crystal, system, method, remark, "⁶⁷Zn QCC magnitude (C_Q), avg. of 6 sites where the metal is Zn [MHz]", lowest absolute value of C_Q(⁶⁷Zn) across 6 Zn-occupied sites [MHz], upper end of the range of ⁶⁷Zn C_Q magnitudes across 6 sites occupied by zinc [MHz], "site-to-site variation in the absolute ⁶⁷Zn quadrupole coupling constant C_Q (1σ, 6 zinc sites) [MHz]"
a-InGaZnO (In:Ga:Zn = 5:1:3), nearest metal to an H on metal at an O vacancy holding one H (charge +1), LAK on r2SCAN geometries, such values missed their lab check; a learned potential made the glass; some sites include a lasting rearrangement of the glass, 20.8, 12.5, 39.2, 9.9